A neutral interstitial H atom in NiO (nickel oxide) [R-3m, rhombohedral] (28-atom supercell) was studied in PW91 (remark: doubtful: the moment doesn't fit the electron count, so bands are partly filled on this k-mesh), where its net spin moment of the cell equals 0.812 μB and its largest spin moment on one atom equals 1.323 μB.